Computed values

A neutral vacant Ta site in TaZrC2 (R-3m) (calculated in a cell of 32 atoms) was studied in r2SCAN+SOC, where its electronic density of states near the Fermi level (within about 0.4 eV) equals 0.212 states/eV per atom.

Neutral antisite Sc on the Pd sublattice in AgNi2PdSc4 (R-3m) (calculated in a cell of 32 atoms) was studied in HSE06 hybrid DFT, where its electronic density of states near the Fermi level (within about 0.4 eV) equals 0.559 states/eV per atom.

Within r2SCAN+SOC, K at the Ba position in Ga2Pt2Ba (I4/mmm) (1 out of 5) is found to have an electronic density of states near the Fermi level (within about 0.4 eV) of 0.488 states/eV per atom.

Within r2SCAN+SOC, O substituting for C in Ti3AlC (Pm-3m) (1 in 8) is found to have an electronic density of states near the Fermi level (within about 0.4 eV) of 0.738 states/eV per atom.